Q: What does r2SCAN give for dimanganese arsenide (#129)?
A: The K_0 is 75 GPa.

Task: estimate the r2SCAN result for rhodium metal.
Answer: K_0 283 GPa
Experiment gives Rh (Fm-3m) a bulk modulus of 269 GPa.

Task: estimate the r2SCAN result for Mn1 Pt2 (#139).
Answer: K_0 203 GPa

Task: estimate the r2SCAN result for Fe2 Si1 Ti1 (#225).
Answer: K_0 252 GPa

Q: What does r²SCAN+D4 give for As1 Bi3 Te3 (#11)?
A: The K_0 is 32 GPa.

Task: estimate the r2SCAN result for Mn3Co (Immm).
Answer: K_0 113 GPa

Task: estimate the r2SCAN result for Al2 Ca1 Pt1 (#63).
Answer: K_0 68 GPa

Q: What does r2SCAN give for Cu1 Fe1 Ga1 (#194)?
A: The K_0 is 142 GPa.

Q: What does r2SCAN give for O4 Sb2 V1 (#135)?
A: The K_0 is 75 GPa.

Q: What does r²SCAN+U give for Cu3 Mg1 O12 Si4 (#26)?
A: The K_0 is 45 GPa.

Task: estimate the r2SCAN result for Ti2TcO6 (C2/m).
Answer: K_0 186 GPa

Q: What does r²SCAN+U give for Fe1 Li2 O12 P4 (#7)?
A: The K_0 is 61 GPa.

Task: estimate the r²SCAN+rVV10 result for TeO2 (P21/c).
Answer: K_0 30 GPa
In the lab, TeO2 (tetragonal, P41212) shows a bulk modulus of 44.4 GPa.

Q: What does r2SCAN give for Fe6 H1 (#115)?
A: The K_0 is 175 GPa.

Task: estimate the r2SCAN result for Nb3 O6 Y1 (#8).
Answer: K_0 123 GPa

Q: What does r2SCAN give for Mn2CoIrSi2 (Pmn21)?
A: The K_0 is 171 GPa.